We ran GGA-PBEsol on C migration by the interstitial mechanism in ZrSiO4 (I41/amd) (path: the lowest for long-range travel along one line, charge +4) (remark: not checked against measurements) and found that its migration barrier E_m is 1.94 eV.
When an isolated system of one neutral scandium atom and one neutral strontium atom (lowest electronic state found, relative to the separate atoms) is calculated with scalar-relativistic MP2 (remark: not checked against measurements), the V(r = 0.9 Å) is 207.1 eV, the V(r = 1 Å) is 136.2 eV, the V(r = 1.1 Å) is 91.88 eV, the V(r = 1.2 Å) is 62.79 eV, the V(r = 1.3 Å) is 43.14 eV and the V(r = 1.4 Å) is 29.89 eV.